Calculated properties

free-standing rutile (P42/mnm) GeO2(101) slab with 6 cation layers, 2×1 supercell, 2 HCl adsorbed on each surface per 46 Å² cell by r²SCAN on r²SCAN+rVV10 geometries (remark: not checked against measurements) -> surface energy (mean of both faces, relative to the crystal and free HCl at 0 K) 0.74 J/m2, energy relative to the bulk rutile (P42/mnm) phase and free HCl at 0 K 179.2 meV per cation, energy change from the bare film (per HCl taken up, negative if favorable) -1.515 eV